HSE06-D3(BJ)//r²SCAN+rVV10 with a ωB97M-V cluster correction gives the etch step (*Ge)2(*GeH)GeF + HF(g) + NH3(g) → (*Ge)2GeF2 + *GeH2 + NH3(g) (HF breaking the Ge-Ge dimer bond, with NH3 as the proton's relay) on H-terminated Ge(100)-(2×1) (one H per dimer atom) (simulation box with 1.28 nm² in-plane area) (remark: not checked against measurements) a co-adsorption energy of the two reactant molecules (negative if bound) of -1.04 eV. r²SCAN ΔSCF on r²SCAN+rVV10 geometries gives a C atom (bonded to 3 H and N; C-N 1.46 Å; one of 2 alike) of intact adsorbed Hf(NEtMe)4 on fluorinated m-HfO2(-111) at a coverage of 18.3 F atoms nm⁻² (θ = 0.76 nm⁻²) (remark: not checked against measurements; the surface is metastable, as it has a lower form; a bond of the surface opens) a core-level C 1s binding-energy shift relative to C bonded to 3 H and N in gaseous Hf(NEtMe)4, a mean over 4 such atoms of 0.37 eV, an initial-state C 1s binding energy shift vs. C bonded to 3 H and N in gas-phase Hf(NEtMe)4, mean of 4 such atoms of 1.27 eV and a relaxation part of the C 1s core-level binding-energy shift relative to C with 3 H and N neighbors in isolated gas-phase tetrakis(ethylmethylamino)hafnium, averaged over 4 such atoms of -0.90 eV. DD-RSH-CAM predicts that a substitutional iron impurity at the zinc site in cubic MgZn7Se8 (space group F-43m, No. 216) (ordered-alloy host, Wyckoff position 24g, coordinated by 4 Se atoms (mean bond length 2.46 Å)) has a dNN(Fe–Se) at q = +1 of 2.42 Å, a Δr(Fe) from the lattice site, q = +1 of 0.01 Å, a dNN(Fe–Se) at q = 0 of 2.51 Å and a Δr(Fe) from the lattice site, q = 0 of 0.01 Å. r²SCAN gives a Zn atom (bonded to 5 O; to 4 O without the defect; 4.00 Å from the defect) at an O vacancy (charge 0; the missing O was bonded to 1 Ga and 3 Zn; nearest metals Ga at 1.6 Å, Zn at 1.7 Å, Zn at 1.9 Å, Zn at 2.4 Å and Zn at 3.4 Å) in amorphous InGaZnO_x (In/Ga/Zn molar ratio 2/1/3) (remark: not checked against measurements; a learned potential made the glass; with the core hole its sign may differ) a Zn 1s binding energy shift in the initial-state approximation, relative to the Zn mean in the pristine film of -0.28 eV and an initial-state Zn 1s core-level binding energy shift relative to the same atom in the defect-free structure of -0.47 eV. r²SCAN+rVV10 predicts that EtOH adsorbed on Si(111), with one OH on each top Si atom (coverage 0.87 × 10¹⁴ cm⁻², molecular state) (remark: an idealized termination) has a surface deformation energy of 0.28 eV, an adsorbate distortion energy of 0.03 eV, an interaction energy of the deformed adsorbate and surface of -1.17 eV and an E_ads,nl (nonlocal dispersion part of the adsorption energy) of -0.18 eV. rev-vdW-DF2 gives an ordered monolayer of the aminosilane C11H19NSi (O-H* + R-SiMe2(NMe2) → O-SiMe2R* + HNMe2, R = benzyl) on α-quartz SiO2(0001) with 9.7 geminal silanols per nm² (3.25 molecules per nm², 2 per cell) (remark: this kind of calculation missed its lab check; such changes were mostly too negative) a change in work function after coating, taken as the vacuum-level step with band bending neglected of -1.10 eV. transition-state theory on PBEsol with r²SCAN+rVV10's prefactor predicts that a single Nb adatom at a close-packed step on vicinal Ag(100) (remark: the same calculation in r2SCAN+rVV10 missed its lab check on barriers; the adatom is metastable, as it's lower once it enters or rearranges the surface) has an intralayer hop rate per path on the terrace, 25 °C of 1.7 s⁻¹, an intralayer hop rate per path on the terrace, 100 °C of 500 s⁻¹, an intralayer hop rate per path on the terrace, 250 °C of 310000 s⁻¹ and an intralayer hop rate per path on the terrace, 400 °C of 1.1e+07 s⁻¹. binary-encounter-Bethe (BEB) theory on G0W0 levels//ωB97X-D3(BJ) gives gaseous SiHFCl2 (name: dichlorofluorosilane) (remark: not checked against measurements) an electron energy E_max at peak ionization cross section of 78 eV. PBEsol on HSE06 geometries predicts that a substitutional nickel impurity at the aluminum site in AlN (charge +1, spin 1, about C3v symmetry, nucleus: Ni with 4 N at 1.89 to 1.93 Å, part of the defect and with the most spin) (remark: transition-metal guests' couplings missed their lab check; may be spin-contaminated; the orbital term is left out, and may be large) has a ⁶¹Ni anisotropic hyperfine interaction constant b (A∥ = a + 2b) of 33.6 MHz. ωB97M-V//r²SCAN+rVV10 predicts that the reaction Mg(OCH3)2* → Mg vacancy + Mg(OCH3)2(g) at a top Mg atom (originally bonded to 5 F) on MgF2(110) (1.58 nm² cell) (remark: not checked against measurements; a state may be metastable) has an E_des(etch product) of 6.03 eV. rev-vdW-DF2 predicts that the Pd_Rh defect 5.2 Å below the Rh(110) surface (remark: this method missed its lab check on pure metals) has a Pd_Rh defect formation energy with chemical potentials from solid Pd and solid Rh of 0.28 eV. binary-encounter-Bethe (BEB) theory on G0W0 levels//ωB97X-D3(BJ) predicts that gaseous SiOBr (name: bromooxosilicon) (remark: not checked against measurements) has a total electron-impact ionization cross section Q_ion(12 eV) of 0.183 Å², a total electron-impact ionization cross section Q_ion(15 eV) of 1.33 Å², a total electron-impact ionization cross section Q_ion(20 eV) of 3.41 Å², a total electron-impact ionization cross section Q_ion(30 eV) of 6.10 Å², a total electron-impact ionization cross section Q_ion(50 eV) of 8.20 Å² and a total electron-impact ionization cross section Q_ion(70 eV) of 8.57 Å².